Crystal	Space group	Case	Method	Remark	Result
reaction Co(CO)4* → Co(CO)3* + CO* on Co/Si-terminated CoSi(100) precovered with 3.4 CO per nm²	-	cell cross-section 1.17 nm^2	optB88-vdW//rev-vdW-DF2	the same calculation in rev-vdW-DF2 missed its lab check on clean surfaces' barriers; only an estimate, as no saddle converged; the clean surface's value is doubtful; the top lies below the separated reactants or products	E_TS(covered) − E_TS(clean), both relative to the gas phase 0.06 eV
thermal ALD of Mo5Si3 on Si-terminated Mo5Si3(110) using MoO2Br2 and then SiH2I2	-	doses: 10 Pa for 2 s then 100 Pa for 10 s, with 5 s purges	a mean-field microkinetic model on rev-vdW-DF2 (worse than guessing on published processes)	this model missed its lab check; some by-products' volatility is assumed; saturation is unsure, as dense layers rebuild the surface; no growth of Mo5Si3, with solid SiO2 favoured; that may be false, as this functional puts deposition too far uphill	net growth per cycle (GPC) of Mo at 400 °C 0.00 atoms/nm²; net growth per cycle (GPC) of Si at 400 °C 0.00 atoms/nm²
the gas-phase protolysis Pt(OH)F5 + H2O → Pt(OH)2F4 + HF	-	-	transition-state theory with Eckart tunneling on ωB97M-V//ωB97X-D3(BJ)	this method missed its lab check on rates; strong spin-orbit coupling is left out	log10 of the per-collision reaction probability at 100 °C in the high-pressure limit -6.3; log10 of the per-collision reaction probability at 200 °C in the high-pressure limit -5.7; log10 of the per-collision reaction probability at 300 °C in the high-pressure limit -5.3; log10 of the per-collision reaction probability at 400 °C in the high-pressure limit -5.0
Cu	Fm-3m, no. 225	solute element Co at the (111)-oriented free surface, 12.4 Å terraces separated by type-A steps on unreconstructed (557), with one Co atom adsorbed in a threefold hcp terrace hollow for every 7.6 Å of step	PBEsol	not checked against measurements; on a coarse k-mesh	site energy referenced to the most favourable on-terrace adatom site 0.04 eV
exit-channel complex of the gas-phase TaHI4 + SiH4 → TaH2I3 + SiH3I ligand exchange	-	total electron spin 0	ωB97M-V//ωB97X-D3(BJ)	not checked against measurements	enthalpy at 298 K with respect to the infinitely separated reactants 27.7 kJ/mol
gaseous VO(OEt)3	-	name: triethoxooxovanadium	B2GP-PLYP-D3(BJ)//ωB97X-D3(BJ)	not checked against measurements	adiabatic IP 9.17 eV; E(neutral) − E(anion) with both at the neutral equilibrium geometry -0.35 eV; EA_ad 0.84 eV; vertical electron detachment energy of the anion 1.61 eV
the reaction MoI2* → MoI* + I* on Mo/Si-terminated tetragonal MoSi2(110)	-	-	optB88-vdW//rev-vdW-DF2	the same calculation in rev-vdW-DF2 missed its lab check; the saddle has no imaginary mode on a rigid slab	activation energy from the adsorbed reactant 0.76 eV
W(110) (clean surface)	-	ordered monolayer of the carboxylic acid C7HF5O2 (R-COOH → RCOO* + ½ H2, R = pentafluorophenyl), packing density 2.83 molecules/nm², 1 per supercell	rev-vdW-DF2	this kind of calculation missed its lab check; such tilts were far too large; a carboxylate has bent over, and binds through its carbon too	angle between the chain axis and the surface normal 46 °